Computed values

| Compound | System | Functional | Remark | Core-level C 1s binding energy (from the vacuum level of the adsorbate-free surface, calibrated to one measured line) [eV] |
|---|---|---|---|---|
| (101)-oriented α-cristobalite SiO$_{2}$ with a single-silanol surface concentration of 4.9 × 10¹⁴ cm⁻² | C atom (in C4H11NSi; bonded to 3 H and Si) of the adsorbed product of the step O-SiMe2(NMe2)* + H → O-SiMe(NMe2)(CH2)* + H2 (earlier: SiMe2(NMe2)2 binds at O-H and loses NMe2 as HNMe2), coverage 0.61 per nm² | r2SCAN ΔSCF on r2SCAN+rVV10 geometries | its lab check passed, but had no case like this; the product may have lower forms | 289.96 |